Computed values

Task: estimate the DD-RSH-CAM with spin-orbit coupling result for TiPb3O5 (space group P21).
Answer: computed energy gap 3.87 eV